{"compound": "GaAl₃As₂P₂", "space_group": "Pm", "method": "r²SCAN", "K0 [GPa]": 83}
{"compound": "Ta₂Nb", "space_group": "I4/mmm", "method": "MACE-MPA-0 (machine-learned potential)", "K0 [GPa]": 184}